First-principles data

| formula | space group | system | method | remark | result |
|---|---|---|---|---|---|
| rhombohedral LaAlO3 | R-3c | interstitial Zn | DD-RSH-CAM | this charge state isn't settled | distance from the Zn atom to its nearest neighbour, O (charge -2) 2.15 Å |
| rhombohedral BaTiO$_{3}$ | - | Zn-on-Ba substitution | HSE06 | - | distance from the Zn atom to its nearest neighbour, O (charge +4) 1.97 Å; displacement of the Zn atom from the lattice site (charge +4) 1.18 Å; distance from the Zn atom to its nearest neighbour, O (charge +3) 2.05 Å; displacement of the Zn atom from the lattice site (charge +3) 1.07 Å; distance from the Zn atom to its nearest neighbour, O (charge +2) 2.03 Å; displacement of the Zn atom from the lattice site (charge +2) 0.89 Å |